First-principles data

PET-MAD-S 1.6+D3(BJ) (machine-learned potential) gives InGa3Te4 in P3m1 a formation energy per atom of -0.43 eV per atom.